Calculated properties

formula & space group & case & method & remark & result \\
\hline
Fe4Co8Al3Si & Pm-3m & - & r²SCAN & - & density of states within about 0.4 eV of the Fermi energy 0.260 states/eV per atom; spin polarisation near the Fermi level 43.34 %; maximum spin magnetic moment on a single atom 2.957 Bohr magnetons \\
CuCoSnSe$_4$ & Imma, no. 74 & under biaxial strain of +1% in the (001) plane & r²SCAN & - & strain energy 1.493 meV atom⁻¹; average in-plane stress (tensile positive) 1.131 GPa \\
AgZnGaSe$_3$ & Cm, no. 8 & under uniaxial strain of +1.5% in the [010] direction & MACE-MPA-0 (machine-learned potential) & - & average volume per atom 25.3 Å^3/atom \\
Hg7O3Cl2 & Pbcm & -2% biaxial strain in the (001) plane & r²SCAN & without LO-TO splitting & highest phonon wavenumber at q = 0 (without LO–TO splitting) 575 cm⁻¹ \\